DFT results

When an O atom (bonded to 1 In and 2 Ga; 3.18 Å from the defect) at an O vacancy holding one H (charge -1; as H on metal; the missing O was bonded to 1 In and 2 Ga; nearest metals In at 1.5 Å, Ga at 1.7 Å, Ga at 2.7 Å, Ga at 3.5 Å and In at 3.7 Å) in amorphous In-Ga-O with In:Ga = 1:1 is calculated with HSE06 on r2SCAN geometries (remark: such values missed their lab check; a learned potential made the glass; metals trap two of the electrons, and in HSE06 such forms are almost never as stable as charge +1), the quadrupole coupling C_Q of ¹⁷O is 4.52 MHz.